{"formula": "rock salt BaO", "case": "at 4 GPa", "xc": "TPSS", "cell volume per atom [A^3/atom]": 20}
{"formula": "N2 Sc3", "sg": "P3̄m1", "case": "+1.5% biaxial strain in the (0001) plane", "xc": "HSE06 hybrid DFT", "cell volume per atom [A^3/atom]": 14}